| compound | space group | functional | atomic volume [Å3/atom] |
|---|---|---|---|
| magnesium vanadium oxide (Mg9V2O12) | No. 12 | DFT-r2SCAN | 10 |